DFT results

[r2SCAN meta-GGA] rhombohedral Na6PdSn2(11-26) (#166): work function φ = 2.57 eV
[r²SCAN+rVV10] Ba-I(321): work function φ = 2.39 eV [measured: Ba (Im-3m): work function = 2.52 eV (approximate, photoelectric threshold)]